Computed values

According to optB88-vdW//rev-vdW-DF2, (CH$_{3}$)$_{3}$CNH$_{2}$(ads) on Ru(0001) at a preadsorbed 1,5-COD coverage of 1.3 nm⁻² (1.59 nm² cell, cod: 1,5-cyclooctadiene) (remark: the same calculation in rev-vdW-DF2 missed its lab check on clean surfaces; the clean surface's cell may differ in width) has a ΔΔE_ads vs. clean surface (positive = weaker binding) of 0.13 eV.
At the harmonic transition-state theory on rev-vdW-DF2 level, the elementary step SiH$_{4}$* → SiH$_{3}$* + H* on the Ni/Si-terminated NiSi(111) surface precovered by 1.3 iPr-amd nm⁻² (1.54 nm² cell, iPr-amd: N,N'-diisopropylacetamidinate) (remark: this method missed its lab check on clean surfaces' barriers; an adsorbed state may be short-lived; no saddle was found on the path) shows a log10(k$_{f}$/s⁻¹) at 200 °C of 9.7, a log10(k$_{f}$/s⁻¹) at 300 °C of 9.9 and a log10(k$_{f}$/s⁻¹) at 400 °C of 10.1.
According to r²SCAN with semicore states, a Zn atom (bonded to 5 O at 1.94 to 2.40 Å) in amorphous gallium-zinc oxide (1:2 Ga:Zn) (defect-free, quenched sample 3) (remark: such values missed their lab check; a learned potential made the glass) has a zinc-67 quadrupolar coupling C_Q of -22.8 MHz.
According to r²SCAN + one-dimensional multiphonon theory with HSE06 coupling, the Ir$_\text{Al}$ defect in w-aluminum nitride (net spin 2 μB at charge 0 and 3 μB at charge -1) (remark: from an extrapolated curve; other routes probably dominate; such values missed their lab check badly, and real capture can be far faster) has a direct MPE hole capture cross section at 300 K (initial charge -1) of 7.3e-21 cm².